thulium iron boride TmFe4B (space group P6/mmm) by PBE -> mean atomic volume 13 A^3/atom